| Crystal | Symmetry | Case | Functional | Remark | Result |
|---|---|---|---|---|---|
| intermetallic Ir3Pt2Pd | #2 | - | r2SCAN | - | electronic DOS in a window of about ±0.4 eV centered on the Fermi energy 1.200 states/eV per atom |
| Y5Ge3 | P63/mcm | Zn substituting for Ge, 1 in 12 | LDA | - | electronic DOS in a window of about ±0.4 eV centered on the Fermi energy 0.714 states/eV per atom |
| intermetallic YRh4CuGa2 | #123 | - | PBEsol | - | electronic DOS in a window of about ±0.4 eV centered on the Fermi energy 0.513 states/eV per atom |
| In5N2As3 | #8 | N-site Si, 1 of 6 replaced | r2SCAN | - | electronic DOS in a window of about ±0.4 eV centered on the Fermi energy 0.189 states/eV per atom |
| V2MoMn | Fm-3m | Ti substituting for V, 12.5% Ti | PBEsol | - | electronic DOS in a window of about ±0.4 eV centered on the Fermi energy 0.735 states/eV per atom |
| intermetallic Sr2Pd6Sn | #12 | - | r2SCAN+rVV10 | - | electronic DOS in a window of about ±0.4 eV centered on the Fermi energy 0.324 states/eV per atom |
| TaNb3Al12 | P2/m | Ge substituting for Al (site 1 of 6), 1 in 24 | r2SCAN-L | - | electronic DOS in a window of about ±0.4 eV centered on the Fermi energy 0.209 states/eV per atom |
| intermetallic Mn2Zn5Ga | #55 | neutral Mn monovacancy, supercell of 32 atoms | HSE06 | - | electronic DOS in a window of about ±0.4 eV centered on the Fermi energy 0.319 states/eV per atom; spin polarisation of the electronic states near the Fermi level -27.44 %; net spin magnetic moment per cell 24.42 Bohr magnetons; largest local magnetic moment (spin contribution) 3.995 Bohr magnetons |
| intermetallic RuIr5 | #65 | neutral Ir monovacancy (site 1 of 3), supercell of 36 atoms | HSE06 | - | electronic DOS in a window of about ±0.4 eV centered on the Fermi energy 0.739 states/eV per atom |
| intermetallic Rh7Pt | #225 | - | r2SCAN+rVV10 | - | electronic DOS in a window of about ±0.4 eV centered on the Fermi energy 1.335 states/eV per atom |
| Zr3HfSe6Te2 | #156 | Se-site Br (site 2 of 6), 1 of 18 replaced | r2SCAN | - | electronic DOS in a window of about ±0.4 eV centered on the Fermi energy 0.243 states/eV per atom |
| TlIrCrO6 | P312 | - | PBEsol | doubtful | electronic DOS in a window of about ±0.4 eV centered on the Fermi energy 0.591 states/eV per atom; spin polarisation of the electronic states near the Fermi level 29.41 %; largest local magnetic moment (spin contribution) 1.402 Bohr magnetons |